First-principles data

Compound  Functional  Remark  Distance to the closest Mo atom at the energetically most favorable site [Å]  Elevation above the unadsorbed surface's outermost atom at the energetically lowest site [Å]  Atoms-in-molecules (AIM) charge at the lowest-energy site [e]  Magnitude of the adatom's Hirshfeld magnetic moment (spin only) at the lowest-energy site [μB]
a single Zn adatom on Mo(211)  r2SCAN+rVV10  the slab's magnetism may be an artefact  2.58  1.25  -0.19  0.02